According to B3LYP-D4/C-PCM with no outer waters, the aqueous [Ti(C6H13NO3)(OH)2] complex (distorted octahedral, singlet, ligand bound by 2 alcohol O, 1 alcohol OH and 1 amine N, protonated at coordinated alcohol O; ligand, in any protonation state: triethanolamine) has a d(Ti–O, ligand alcohol) of 1.882 Å, a Ti–OH_alcohol distance to the ligand of 2.303 Å, a Ti–N_amine bond distance of 2.327 Å, a min. bond length (Ti-OH) of 1.870 Å and a maximum Ti–O bond length to a hydroxide ligand of 1.878 Å.